rev-vdW-DF2 predicts that the reaction CF3CCHC(CF3)O* → CF3CCHC(CF2)O* + F* on Al/Cu-terminated θ-CuAl2(101) has a C-F distance in the transition state (breaking bond) of 1.60 Å, a magnitude of the transition state's imaginary frequency (rigid slab) of 210 cm-1, a net Bader charge on the adsorbate in the transition state of -2.30 e and a zero-point correction to the forward barrier of -0.03 eV.
rev-vdW-DF2 gives CH<sub>3</sub>F* dissociation to CH<sub>3</sub>* and F* on C54-phase TiSi<sub>2</sub>(131) with mixed Si/Ti termination (indexed with a < b < c) (remark: a structure isn't fully relaxed) a C-F distance in the transition state (breaking bond) of 2.01 Å, a magnitude of the transition state's imaginary frequency (rigid slab) of 270 cm-1, a net Bader charge on the adsorbate in the transition state of -0.42 e and a zero-point correction to the forward barrier of -0.14 eV.